Simulation summary

According to HSE06@PBE, a free-standing 2D crystal of InSbSe$_{3}$ (constrained to the BiSbSe$_{3}$ lattice) (remark: doubtful) has a conduction band minimum below the vacuum level of 4.6 eV.
At the r²SCAN level, a sheet of V2Se3Te (remark: doubtful) shows a conduction band minimum below the vacuum level of 4.9 eV.
At the DFT-LDA level, a free-standing 2D crystal of GaTe shows a conduction band minimum below the vacuum level of 4.0 eV.
At the WC level, a sheet of Mo2SeTe3 (-0.5% uniaxial strain along a shortest lattice vector) (remark: doubtful) shows a conduction band minimum below the vacuum level of 4.0 eV.
At the GGA-PBEsol level, a free-standing 2D crystal of Hf$_{2}$S$_{3}$Se shows a conduction band minimum below the vacuum level of 5.2 eV.
At the GGA-PBE level, a sheet of CdI2 shows a conduction band minimum below the vacuum level of 3.9 eV.
According to HSE06@PBE, a free-standing 2D crystal of PbSn$_{3}$O$_{4}$ (remark: doubtful) has a conduction band minimum below the vacuum level of 1.8 eV.
At the GGA-PBEsol level, a free-standing 2D crystal of BP shows a conduction band minimum below the vacuum level of 4.3 eV.
At the HSE level, a free-standing 2D crystal of ScSbSeTe$_{2}$ (remark: doubtful) shows a conduction band minimum below the vacuum level of 4.0 eV.
According to GGA-PBEsol, a sheet of SnSO4 has a conduction band minimum below the vacuum level of 3.6 eV.
At the HSE03 level, a free-standing 2D crystal of SnGePCl (biaxially strained in plane by +0.75%) shows a conduction band minimum below the vacuum level of 4.3 eV.
At the HSE level, a free-standing 2D crystal of GeTe shows a conduction band minimum below the vacuum level of 3.3 eV.
According to r²SCAN, a free-standing 2D crystal of H$_{2}$FeO$_{2}$ (biaxially strained in plane by +1%) has a conduction band minimum below the vacuum level of 1.1 eV.
According to PW91, a free-standing 2D crystal of Sn$_{4}$S$_{5}$Se$_{3}$ (-0.5% in-plane uniaxial strain perpendicular to the shortest lattice vector) (remark: doubtful) has a conduction band minimum below the vacuum level of 5.1 eV.
According to r²SCAN, a free-standing 2D crystal of GeSb$_{2}$Se$_{2}$Te$_{2}$ (biaxially strained in plane by +2.4%) (remark: doubtful: the k-points may have missed a band edge, or a crossing of bands) has a conduction band minimum below the vacuum level of 4.1 eV.
According to DFT-LDA, a free-standing 2D crystal of AlS (constrained to the AlSe lattice) has a conduction band minimum below the vacuum level of 3.7 eV.
According to GGA-PBEsol, a free-standing 2D crystal of WMoSe$_{4}$ (biaxially strained in plane by +1%) has a conduction band minimum below the vacuum level of 3.8 eV.
According to r²SCAN, a free-standing 2D crystal of HfSSe (remark: doubtful) has a conduction band minimum below the vacuum level of 4.9 eV.
According to HSEsol, a free-standing 2D crystal of GeSe (biaxially strained in plane by -1.5%) has a conduction band minimum below the vacuum level of 3.3 eV.
According to GGA-PBE, a two-dimensional structure of ordered Mg0.5Cd0.5Cl2 has a conduction band minimum below the vacuum level of 3.8 eV.
At the rSCAN level, a free-standing 2D crystal of CdZnCl$_{4}$ shows a conduction band minimum below the vacuum level of 3.5 eV.
According to GGA-PBE, a sheet of HfZrTiSe6 (+2.4% biaxial strain in its plane) has a conduction band minimum below the vacuum level of 5.3 eV.
According to HSE, a free-standing 2D crystal of W$_{2}$Se$_{3}$S (biaxially strained in plane by +1%) (remark: doubtful) has a conduction band minimum below the vacuum level of 3.7 eV.
According to vdW-DF-C09, a free-standing 2D crystal of GeS has a conduction band minimum below the vacuum level of 3.3 eV.